Computed values

gas-phase reaction TiCp2Me2 + SiH4 → TiCp2HMe + SiH3Me / CCSD(T)//PBE0-D3(BJ) (remark: not checked against measurements) / ΔrH(298 K): -26.3 kJ/mol
gas-phase reaction Mo(CH2CHCHCH2)3 → Mo(CH2CHCHCH2)2 + CH2CHCHCH2 / PBE0-D3(BJ) (remark: not checked against measurements; a ground state's spin is unsure) / heat of reaction, ΔH, at 298 K: 157.4 kJ/mol / ΔS at 298 K and 1 bar: 226 J/(mol K)
gas-phase reaction MoO(NMe2)4 → Mo(O)H(NMe2)3 + MeN=CH2 / r²SCAN-D4//PBE0-D3(BJ) (remark: not checked against measurements) / ΔrH(298 K): 121.6 kJ/mol
gas-phase reaction Pt(CH2CHCH2)2 → Pt + CH2CHCH2CH2CHCH2 / ωB97M-V//PBE0-D3(BJ) (remark: not checked against measurements; unsure, as CCSD(T) disagrees; spin-orbit coupling is treated only roughly; a ground state's spin is unsure) / heat of reaction, ΔH, at 298 K: 340.7 kJ/mol